Calculated properties

Q: What does r²SCAN+rVV10//rev-vdW-DF2 give for the reaction Mo((CH3)3CN)2(N(CH3)2)2* → Mo(CH3C(CH2)(CH3)N)((CH3)3CN)(N(CH3)2)2* + H* on Mo(321) precovered with 5.4 Al per nm² (1.67 nm² cell) (remark: the same calculation in rev-vdW-DF2 missed its lab check on clean surfaces' barriers)?
A: The forward activation barrier from the adsorbed reactant is 0.82 eV and the TS energy vs. gas-phase reactant is -2.60 eV.

Q: What does RPBE//rev-vdW-DF2 give for SiBrN(CH3)2(a) → SiN(CH3)2(a) + Br(a) on the Si-terminated (112) face of the tetragonal polymorph of WSi2?
A: The forward activation barrier from the adsorbed reactant is 0.23 eV.